First-principles data

Mo(110)–amorphous SiO2–Mo(110) junction with O added at an areal density of 1.8 nm⁻², O atom (bonded to 1 Si at 1.64 Å and 2 Mo at 2.15 to 2.16 Å; 1.6 Å into the amorphous SiO2 from the electrode's outer plane) in a stack by PBEsol ΔSCF on r2SCAN geometries (remark: atoms' shifts narrowly missed their lab check; one small model of the interface; the stack has a lower, rebuilt form; the oxide's binding energies are probably too high) => O 1s binding energy relative to the Fermi level, calibrated to one measured line 531.27 eV